The Mössbauer hyperfine parameters of 237Np in monoclinic CsK2NpO4 (C2/m, no. 12) was studied in r²SCAN, where its chemical isomer shift of neptunium with respect to NpAl2 equals -31 mm/s.

Within r²SCAN, orthorhombic BaMg5In2 (Immm, no. 71) is found to have a CIELAB lightness L* of 84, an a* value of -1, a b* of -2 and a CIELAB chroma of 2.